First-principles data

CuMn2F6 in P42/mnm
functional: r²SCAN+U
remark: the magnetic order is undecided
magnetic moment: 1.00 μB per atom

K2LaS4Br in I-42d, #122
functional: r2SCAN
magnetic moment: 0.00 μB per atom